At the DFT-r2SCAN level, the (10-10) surface of V3Mo2Cr4 [P-3m1] (14.4 Å film) shows a theoretical band gap of 0.00 eV.

At the DFT-r2SCAN level, a (11-20) slab of ordered Mg0.4Zn0.6S0.2Se0.8 [R3m] (4.0-Å-thick slab) shows an ionization energy of 6.12 eV.

According to r²SCAN+D4, a (110) slab of Cu2 F6 La1 [C2/m] (3.7-Å-thick slab) has an electron affinity of 4.68 eV.

At the DFT (LDA) level, Cd-site Bi (BiCd) in Al2 Cd1 O6 Sn1 [P-3m1] (1-in-4 replacement) shows a theoretical gap between filled and empty levels of 0.000 eV.

According to DFT-PBEsol, ordered Hf0.8Zr0.2C [I4/mmm] has a lowest optical phonon at the zone centre (negative if imaginary) of 94.65 cm⁻¹.

At the DFT-HSE06 level, I-site Cl (ClI) in Br1 I1 Pb1 [R-3m] (1-in-8 replacement) shows a theoretical widest gap near the Fermi level of 2.982 eV and a theoretical gap between filled and empty levels of 2.982 eV.

According to DFT-r2SCAN, Al1 Fe1 Mn1 Ti1 [F-43m] (remark: doubtful) has a magnetic moment of 0.94 μB per atom.

At the DFT-PBEsol level, a neutral missing Co atom (VCo) in Al1 Co1 Ir1 Ti1 [P4mm] (32 atoms per supercell) shows a density of states within about 0.4 eV of the Fermi level of 0.722 states/eV per atom, a spin polarisation near the Fermi level of 4.89 %, a net spin moment of the cell of 1.024 μB and a largest spin moment on one atom of 0.477 μB.

At the DFT-r2SCAN level, Br-site S (SBr) in a sheet of Br6 Cd1 Mn2 (1-in-24 replacement) shows a net spin moment of the cell of 39 μB and a largest spin moment on one atom of 4.614 μB.

According to DFT-PBEsol, In-site Ge (GeIn) in a sheet of In1 O3 Sb1 (1-in-6 replacement) has an electron affinity of 2.99 eV.

At the DFT-r2SCAN level, a (311) slab of Mn3 Pt1 [Pm-3m] (6.5-Å-thick slab) (remark: doubtful) shows a surface energy of 1.58 J/m².

At the r²SCAN+D3(BJ)-ATM level, a (10-10) slab of Ba7 Ca1 Sr4 [P-3m1] (17.5-Å-thick slab) (remark: doubtful: it includes the strain energy of another functional's geometry) shows a surface energy of 0.45 J/m².

According to DFT-r2SCAN, Zn-site Au (AuZn) in Ni6 Ta1 Zn1 [P-6m2] (1-in-6 replacement) has a lattice constant a of 5.113 Å, a lattice constant c of 4.099 Å, a mean distance from the doped site to its 12 nearest neighbours of 2.587 Å and a change in volume per atom of 0.740 %.

At the DFT (LDA) level, a (100) slab of Si2 Ti2 V1 [P4/mbm] (9.6-Å-thick slab) shows a magnetic moment of 0.06 μB per atom.

At the r²SCAN+SOC level, a (110) slab of Pd4 Zn5 Zr1 [P4/mmm] (6.5-Å-thick slab) (remark: doubtful: it includes the strain energy of another functional's geometry) shows a surface energy of 1.37 J/m².

At the DFT-HSE06 level, ordered TlGaS1.5Te0.5 [Pm] (remark: doubtful: it relaxed to a cell whose proportions differ from the given one's by over 8%) shows a volume of 27.4 Å³ per atom.